Simulation summary

| Formula | Space group | Theory | Lattice thermal conductivity in its best direction at 300 K by the Boltzmann equation in r2SCAN [W/(m K)] |
|---|---|---|---|
| Sr5Sn2P6 | Pbam | r2SCAN+rVV10 | 4.65 |
| Ba2CaUO6 | P21/c | DFT (r2SCAN) | 1.60 |
| MgCu₂SiTe₄ | I-42m | DFT (r2SCAN) | 6.61 |
| MgBeSi2P4 | I-4 | DFT (r2SCAN) | 36.34 |